crystal, system, theory, remark, reaction threshold energy from thermochemistry at 0 K [eV]
gas-phase dissociative electron attachment e⁻ + Ru(PhEt)(C4H6) → Ru(C4H6)⁻ + PhEt, "PhEt: ethylbenzene, ligand: butadiene", r2SCAN-D4//ωB97X-D3(BJ), not checked against measurements, 2.71
the gas-phase dissociative electron attachment e⁻ + GeHI2 → GeI2 + H⁻, -, r2SCAN-D4//ωB97X-D3(BJ), not checked against measurements, 0.91
reaction TiF3(OH)(g) + e⁻ → TiF2(OH)⁻(g) + F(g), -, B2GP-PLYP-D3(BJ)//ωB97X-D3(BJ), not checked against measurements, 5.14
CF2⁺ formation from gas-phase CF2I (e⁻ + CF2I → CF2⁺ + I + 2e⁻), -, PBE0-D3(BJ)//ωB97X-D3(BJ), not checked against measurements, 12.23
gas-phase electron-impact dissociative ionization e + CoBr(CO) → CoBr⁺ + CO + 2e, -, CCSD(T)//ωB97X-D3(BJ), not checked against measurements, 10.43
the gas-phase dissociative electron attachment e⁻ + CH3CHFCH3 → CH3CHFCH2⁻ (as loosely held pieces) + H, parent molecule: 2-fluoropropane, PBE0-D3(BJ)//ωB97X-D3(BJ), not checked against measurements, 2.64
ion-pair production in the gas phase (e + O3 → O2⁺ + O⁻ + e), parent molecule: ozone, PBE0-D3(BJ)//ωB97X-D3(BJ), not checked against measurements, 11.72
gas-phase EI fragmentation Ag(O2CH) + e⁻ → [O2CH]⁺ (rearrangement ion) + Ag + 2e⁻, -, B2GP-PLYP-D3(BJ)//ωB97X-D3(BJ), not checked against measurements, 10.56
dissociative attachment process e + CBr3 → Br⁻ + CBr2 in the gas phase, -, CCSD(T)//ωB97X-D3(BJ), not checked against measurements, -1.04
gas-phase dissociative ionization e⁻ + MoCp(allyl) → Mo(allyl)⁺ + Cp + 2 e⁻, -, B2GP-PLYP-D3(BJ)//ωB97X-D3(BJ), not checked against measurements; a ground state's spin is unsure, 10.47
the gas-phase dissociative ionization e⁻ + AlH(SiH3) → Al(SiH3)⁺ + H + 2 e⁻, -, r2SCAN-D4//ωB97X-D3(BJ), not checked against measurements, 9.65
gas-phase dissociative electron attachment e⁻ + Rh(NH2)(chd) → Rh(chd) + NH2⁻, "chd: 1,3-cyclohexadiene", r2SCAN-D4//ωB97X-D3(BJ), not checked against measurements, 3.12